* rhombohedral Lu3HfN4 in R-3m, dilute O impurity: r²SCAN heat of solution of O on N's site -5.98 eV, heat of solution of O on N's site at saturation 0.08 eV, change of volume by one atom of O on N's site -1.2 Å³